dittmarite-type KMgPO4·H2O by r²SCAN => electrons per atom (filled shells, K 3p) 6.0, band centre from the valence band top (filled shells, K 3p) -11.16 eV, electrons per atom (filled shells, H 1s) 0.4, band centre from the valence band top (filled shells, H 1s) -7.20 eV, electrons per atom (filled shells, P 3p) 1.1, band centre from the valence band top (filled shells, P 3p) -4.43 eV
Sn3Pd2NiSc3 (P-62m) by r²SCAN => electrons per atom (filled shells, Sc 3d) 1.8, band centre from the Fermi level (filled shells, Sc 3d) -2.32 eV, electrons per atom (filled shells, Ni 3d) 8.9, band centre from the Fermi level (filled shells, Ni 3d) -2.34 eV, electrons per atom (filled shells, Pd 4d) 9.3, band centre from the Fermi level (filled shells, Pd 4d) -3.76 eV